Computed values

[HSE] orthorhombic AgAuCuGa2 (No. 42) (remark: doubtful: it includes the strain energy of another functional's geometry): mixing energy relative to Ag2CuGa2 and Au2CuGa2 in the I4mm structure = -12.16 meV/atom